{"compound": "SiNH glass (atomic ratio Si:N:H = 44:25:31, 2.262 g/cm3)", "method": "r²SCAN", "remark": "a learned potential made the glass", "static dielectric constant ε0": 9.13}
{"compound": "Zr0.6W0.4Ox glass", "method": "r²SCAN", "remark": "a learned potential made the glass", "static dielectric constant ε0": 17.4}
{"compound": "zirconium silicon oxide glass (Si/(Zr+Si) = 0.1)", "method": "r2SCAN+rVV10", "remark": "a learned potential made the glass", "volumetric mass density [g/cm^3]": 5.128, "elastic modulus [GPa]": 127, "avg. CN of cations": 6.21, "mean nearest-neighbour bond distance [angstrom]": 2.096, "ΔEf [eV/atom]": -3.57}
{"compound": "Se0.69Ge0.31 glass", "method": "r2SCAN with HSE06's shift", "remark": "a learned potential made the glass; this method failed a lab check: Tauc gap, between like materials", "calculated optical gap E_opt from Tauc extrapolation [eV]": 1.56}
{"compound": "Sn0.79W0.13Ga0.08Ox glass", "method": "r²SCAN", "remark": "a learned potential made the glass", "static dielectric constant ε0": 13.3}
{"compound": "silicon oxynitride glass (SiO1.455N0.364)", "method": "a learned potential", "volumetric mass density [g/cm^3]": 2.425, "atomic density (N) [atoms/nm³]": 72.92, "cation coordination number (average)": 3.992}
{"compound": "Te0.54Sb0.4Ge0.06 glass", "method": "r2SCAN+rVV10", "remark": "a learned potential made the glass", "volumetric mass density [g/cm^3]": 5.781, "elastic modulus [GPa]": 19.8, "mean coordination": 2.68, "mean nearest-neighbour bond distance [angstrom]": 2.856, "ΔEf [eV/atom]": 0.0225}
{"compound": "amorphous Si76Mg24 oxynitride with 38% N", "method": "r2SCAN+rVV10", "remark": "a learned potential made the glass", "volumetric mass density [g/cm^3]": 2.793, "elastic modulus [GPa]": 139, "avg. CN of cations": 4.21, "mean nearest-neighbour bond distance [angstrom]": 1.794, "ΔEf [eV/atom]": -2.20}
{"compound": "silicon aluminum zirconium oxynitride glass (Si0.59Al0.3Zr0.11O1.044N0.538)", "method": "r2SCAN with HSE06's shift", "remark": "a learned potential made the glass", "calculated optical gap E_opt from Tauc extrapolation [eV]": 4.03, "real part of the refractive index at 633 nm": 1.823}
{"compound": "Si0.59Al0.24Sr0.17Ox glass", "method": "r2SCAN with HSE06's shift", "remark": "a learned potential made the glass", "calculated optical gap E_opt from Tauc extrapolation [eV]": 6.43, "real part of the refractive index at 633 nm": 1.538}
{"compound": "amorphous Si48Al37Zr15 oxynitride with 9% N", "method": "r2SCAN with HSE06's shift", "remark": "a learned potential made the glass", "calculated optical gap E_opt from Tauc extrapolation [eV]": 4.95, "real part of the refractive index at 633 nm": 1.703}
{"compound": "indium tin gallium oxide glass (Sn/(In+Sn+Ga) = 0.27, Ga/(In+Sn+Ga) = 0.12)", "method": "r2SCAN+rVV10", "remark": "a learned potential made the glass", "volumetric mass density [g/cm^3]": 6.629, "elastic modulus [GPa]": 104, "avg. CN of cations": 5.61, "mean nearest-neighbour bond distance [angstrom]": 2.110, "ΔEf [eV/atom]": -1.80}
{"compound": "Ge0.47Se0.38Sb0.15 glass", "method": "r2SCAN with HSE06's shift", "remark": "a learned potential made the glass", "real part of the refractive index at 1550 nm": 4.085}
{"compound": "amorphous Ge22Se52Te26", "method": "r2SCAN with HSE06's shift", "remark": "a learned potential made the glass", "real part of the refractive index at 1550 nm": 2.931}
{"compound": "Hf0.87La0.13Ox glass", "method": "r2SCAN+rVV10", "remark": "a learned potential made the glass", "volumetric mass density [g/cm^3]": 9.085, "elastic modulus [GPa]": 138, "avg. CN of cations": 6.63, "mean nearest-neighbour bond distance [angstrom]": 2.171, "ΔEf [eV/atom]": -3.76}
{"compound": "tin zinc oxide glass (Zn/(Sn+Zn) = 0.3)", "method": "r2SCAN with HSE06's shift", "remark": "a learned potential made the glass", "real part of the refractive index at 633 nm": 2.075}